Task: estimate the ωB97M-V/C-PCM//B3LYP-D4 result for the aqueous cleavage of the Si-N bond of the silicon oxynitride cluster model Si(OSiH₃)₂(NH₂)-NHSiH₃ by HF with H₃PO₄ (3 more waters included explicitly, 1 mol dm⁻³ etchant with its components already associated, proceeds associatively) (remark: this method missed its lab check).
Answer: Gibbs energy of the seventh transition state relative to the separated reactants, Si-N breaks, 25 °C -12.9 kJ/mol and G(product complex) − G(separated reactants) at 25 °C -67.7 kJ/mol